Simulation summary

Calculations on an O atom (in ClOS; bonded to S, and to Si of the surface) of reacted SOCl2 (split into ClOS (on Si) and Cl (on Si)) on hydrogen-passivated Si(111) surface with one H per outermost Si atom (surface concentration Γ = 0.87 nm⁻²) with r2SCAN+rVV10 (remark: other products may be lower) yield a d(O–S) of 1.65 Å, an oxygen–silicon bond distance to the surface of 1.69 Å and a height above the topmost non-hydrogen atom of the adsorbate-free surface of 1.7 Å.